monoclinic ordered BiSeI0.5Br0.5 [#6] by DFT (LDA) -> bulk modulus 23 GPa
tetragonal GaAl2As2Bi [#119] by PET-MAD-S 1.6 (machine-learned potential) -> bulk modulus 58 GPa